First-principles data

At the r2SCAN meta-GGA level, Ti2GeN (#166) shows an intensity reflection coefficient at 450 nm of 49 %, an intensity reflection coefficient at 550 nm of 55 %, an intensity reflection coefficient at 633 nm of 52 % and an intensity reflection coefficient at 650 nm of 50 %.